Computed values

We ran PBEsol on HSE06 geometries on an N vacancy (charge +3; 3.5 Å into the Al0.25Ga0.75N from the interface at the Ga face (0001) of GaN; nearest its centre are Ga at 2.4 Å, Ga at 2.4 Å and Ga at 2.4 Å) in a stack of fully strained Al0.25Ga0.75N on (0001) GaN (remark: atoms' shifts narrowly missed their lab check; one small model of the interface; the alloy is an ordered stand-in) and found that its defect-induced Ga 2p core-level binding energy shift (initial-state approximation, mean of 3 atoms at 2.4 Å from the defect centre) is 1.93 eV, its defect-induced Al 2p core-level binding-energy shift without final-state effects, for an individual atom 2.7 Å from the defect centre is 1.44 eV, its defect-induced N 1s core-level binding energy shift (initial-state approximation, mean of 3 atoms at 3.1 Å from the defect centre) is 0.89 eV, its defect-induced N 1s BE shift without final-state effects (mean of 6 atoms 3.2 Å from the defect center, lower signed value of the 2 site types there) is 1.22 eV, its mean defect-induced chemical shift of the nitrogen 1s binding energy (initial state, 3 atoms, higher-valued of 2 environments at 3.2 Å from the defect centre) is 1.29 eV and its defect-induced Al 2p core-level binding-energy shift without final-state effects, for an individual atom 3.2 Å from the defect centre is 1.18 eV. We ran PBEsol on HSE06 geometries on a Ga dangling bond (backed by three N) with Si in place of the Ga (charge 0; 0.7 Å into the GaN from the interface at the Ga face (0001) of GaN; nearest its centre are Si at 0.0 Å, N at 1.9 Å and N at 1.9 Å) in a stack of Al2SiO5/GaN(0001) interface (remark: atoms' shifts narrowly missed their lab check; one small model of the interface) and found that its defect-induced initial-state Ga 2p binding-energy shift for one atom 3.3 Å from the defect center (lower-valued of 2 site types at that distance) is 0.00 eV, its mean defect-induced chemical shift of the gallium 2p binding energy (initial state, 3 atoms, higher-valued of 2 environments at 3.3 Å from the defect centre) is 0.11 eV, its defect-induced N 1s core-level binding-energy shift without final-state effects, for an individual atom 3.4 Å from the defect centre is -0.06 eV, its defect-induced O 1s core-level binding-energy shift without final-state effects, for an individual atom 3.6 Å from the defect centre is 0.02 eV and its defect-induced O 1s core-level binding-energy shift without final-state effects, for an individual atom 3.7 Å from the defect centre is 0.00 eV. We ran PBEsol on HSE06 geometries on an O vacancy with added F (charge +1; 4.0 Å into the amorphous InGaZnO4 from the interface; nearest its centre are F at 0.0 Å, Ga at 1.8 Å and Zn at 2.4 Å) in a stack of simulation model 2 of a non-crystalline SiO2 layer over non-crystalline InGaZnO4 (remark: atoms' shifts narrowly missed their lab check; one small model of the interface; includes a wider rearrangement of the stack; atoms move off their sites) and found that its defect-induced Ga 2p core-level binding-energy shift without final-state effects, for an individual atom 1.8 Å from the defect centre is 0.33 eV, its defect-induced Zn 2p core-level binding-energy shift without final-state effects, for an individual atom 2.4 Å from the defect centre is -0.22 eV, its defect-induced Ga 2p core-level binding-energy shift without final-state effects, for an individual atom 2.4 Å from the defect centre is 0.12 eV, its defect-induced initial-state O 1s binding-energy shift for one atom 2.6 Å from the defect center (lower-valued of 2 site types at that distance) is 0.02 eV, its initial-state contribution to the defect-induced O 1s binding-energy shift ΔE_B of an individual atom 2.6 Å from the defect center (algebraically higher of 2 distinct shifts at that distance) is 0.94 eV and its defect-induced initial-state O 1s binding-energy shift for one atom 2.7 Å from the defect center (lower-valued of 2 site types at that distance) is -0.32 eV. When an O vacancy with added 2 H (charge +4; 2.1 Å into the amorphous In3GaZn2O8 from the interface; nearest its centre are H at 1.5 Å, H at 1.6 Å and O at 1.9 Å) in a stack of a-HfO2/a-In3GaZn2O8 stack is calculated with PBEsol on HSE06 geometries (remark: atoms' shifts narrowly missed their lab check; one small model of the interface; includes a wider rearrangement of the stack; the passivant doesn't stay bonded at the defect), the initial-state contribution to the defect-induced Ga 2p binding-energy shift ΔE_B of an individual atom 3.1 Å from the defect center (algebraically higher of 2 distinct shifts at that distance) is 0.81 eV, the defect-induced In 3d core-level binding-energy shift without final-state effects, for an individual atom 3.7 Å from the defect centre is 0.82 eV, the defect-induced O 1s core-level binding-energy shift without final-state effects, for an individual atom 3.7 Å from the defect centre is 0.76 eV, the defect-induced O 1s core-level binding-energy shift without final-state effects, for an individual atom 3.8 Å from the defect centre is 1.44 eV, the defect-induced initial-state Zn 2p binding-energy shift for one atom 3.8 Å from the defect center (lower-valued of 2 site types at that distance) is 0.47 eV and the initial-state contribution to the defect-induced Zn 2p binding-energy shift ΔE_B of an individual atom 3.8 Å from the defect center (algebraically higher of 2 distinct shifts at that distance) is 0.89 eV.